DFT results

r2SCAN+rVV10 with HSE06 band edges gives SnO2-terminated cubic perovskite-structured BaSnO$_3$ (001) with a Pt (001) overlayer an electron injection barrier of 0.786 eV.
r2SCAN+rVV10 with HSE06 band edges gives Cmcm Hf3AlN(001) on Fm-3m KH(100) (remark: this method failed a lab check: a barrier's change between two metals on one substrate) an electron injection barrier of 0.359 eV and a hole injection barrier of 4.15 eV.
r2SCAN+rVV10 with HSE06 band edges gives cubic SrO (100) covered by hexagonal V$_2$AlC (0001) (remark: this method failed a lab check: a barrier's change between two metals on one substrate) an electron injection barrier of 0.924 eV and a hole injection barrier of 3.85 eV.
r2SCAN+rVV10 with HSE06 band edges predicts that cubic NaCl (100) covered by tetragonal Ti$_5$Se$_4$ (100), fit 3 (remark: this method failed a lab check: a barrier's change between two metals on one substrate) has an electron injection barrier of 2.12 eV and a hole injection barrier of 4.56 eV.
r2SCAN+rVV10 with HSE06 band edges gives the Cd (0001)–1L-SnS$_2$ interface (remark: this method failed a lab check: a barrier's change between two contacts, against spectra) an electron injection barrier of 0.120 eV and a hole injection barrier of 2.34 eV.
r2SCAN+rVV10 with HSE06 band edges gives cubic ZnS (100) covered by orthorhombic IrGe (001) (remark: this method failed a lab check: a barrier's change between two metals on one substrate) an electron injection barrier of 1.77 eV and a hole injection barrier of 1.63 eV.
r2SCAN+rVV10 with HSE06 band edges gives tetragonal MgF$_2$ (110) covered by cubic TiW (100) [bcc (100)], fit 4 (remark: this method failed a lab check: a barrier's change between two metals on one substrate) an electron injection barrier of 2.17 eV and a hole injection barrier of 7.47 eV.
r2SCAN+rVV10 with HSE06 band edges predicts that orthorhombic ZnSiN$_2$ (100) covered by hexagonal Zn (0001) (remark: this method failed a lab check: a barrier's change between two metals on one substrate) has an electron injection barrier of 2.44 eV and a hole injection barrier of 2.44 eV.
r2SCAN with HSE06 band edges gives a Bi/Ge (111) Schottky contact an electron injection barrier of 0.628 eV and a hole injection barrier of 0.0250 eV.
r2SCAN+rVV10 with HSE06 band edges predicts that SiO$_2$ (001) [P4$_1$2$_1$2] covered by cubic TaN (100) (remark: this method failed a lab check: a barrier's change between two metals on one substrate) has an electron injection barrier of 3.15 eV and a hole injection barrier of 4.40 eV.
r2SCAN+rVV10 with HSE06 band edges predicts that P63/mmc Ti(10-10) on Pm-3m Ca3PN(110) (remark: this method failed a lab check: a barrier's change between two metals on one substrate) has an electron injection barrier of 0.124 eV and a hole injection barrier of 1.49 eV.
r2SCAN+rVV10 with HSE06 band edges gives cubic CaS (100) covered by tetragonal ZrSiS (001) (remark: this method failed a lab check: a barrier's change between two metals on one substrate) an electron injection barrier of 2.64 eV and a hole injection barrier of 0.760 eV.
r2SCAN+rVV10 with HSE06 band edges gives fluorite-structured SrF$_2$ (111) with a La (001) overlayer an electron injection barrier of 1.63 eV.
r2SCAN+rVV10 with HSE06 band edges gives cubic ZrO$_2$ (110) covered by tetragonal Pt$_2$Si (101) (remark: this method failed a lab check: a barrier's change between two metals on one substrate) an electron injection barrier of 2.21 eV and a hole injection barrier of 2.79 eV.
r2SCAN+rVV10 with HSE06 band edges gives P42/mnm V8N(110) on Fd-3m Ge(110), fit 2 (remark: this method failed a lab check: a barrier's change between two metals on one substrate) an electron injection barrier of 0.637 eV and a hole injection barrier of 0.0341 eV.
r2SCAN+rVV10 with HSE06 band edges predicts that Im-3m Li(100) on Fm-3m LiCl(100) (remark: this method failed a lab check: a barrier's change between two metals on one substrate) has an electron injection barrier of 2.12 eV and a hole injection barrier of 5.77 eV.
r2SCAN with HSE06 band edges predicts that a Tl/Ge (110) Schottky contact has an electron injection barrier of 0.567 eV and a hole injection barrier of 0.0851 eV.
r2SCAN+rVV10 with HSE06 band edges predicts that rhombohedral Tl$_2$O (0001) covered by cubic Al (111) (remark: this method failed a lab check: a barrier's change between two metals on one substrate) has an electron injection barrier of -0.0905 eV and a hole injection barrier of 1.05 eV.
r2SCAN+rVV10 with HSE06 band edges predicts that Nb(110) on TiO2-ended BaTiO3(001) (cubic perovskite structure) has an electron injection barrier of 0.0845 eV.
r2SCAN+rVV10 with HSE06 band edges gives Pm-3m Pd3Sn(110) on Pnma Ca3AsN(100) (remark: this method failed a lab check: a barrier's change between two metals on one substrate) an electron injection barrier of 1.26 eV and a hole injection barrier of 0.368 eV.
r2SCAN+rVV10 with HSE06 band edges gives tetragonal HfO$_2$ (001) covered by cubic Au (111) (remark: this method failed a lab check: a barrier's change between two metals on one substrate) an electron injection barrier of 2.24 eV and a hole injection barrier of 4.06 eV. Experimentally, Au on HfO2 has a Schottky barrier for electrons of 3.7 eV (film, internal photoemission).
r2SCAN+rVV10 with HSE06 band edges gives monoclinic HfO$_2$ (11$\bar{1}$) covered by tetragonal Ti$_5$Si$_4$ (001) (remark: this method failed a lab check: a barrier's change between two metals on one substrate) an electron injection barrier of 1.41 eV and a hole injection barrier of 4.25 eV.
r2SCAN+rVV10 with HSE06 band edges predicts that Pm-3m Ti3AlN(100) on Pm-3m KMgF3(100) (remark: this method failed a lab check: a barrier's change between two metals on one substrate) has an electron injection barrier of 2.32 eV and a hole injection barrier of 7.47 eV.
r2SCAN+rVV10 with HSE06 band edges predicts that cubic ZnTe (100) covered by cubic NbIr$_3$ (100) (remark: this method failed a lab check: a barrier's change between two metals on one substrate) has an electron injection barrier of 1.72 eV and a hole injection barrier of 0.309 eV.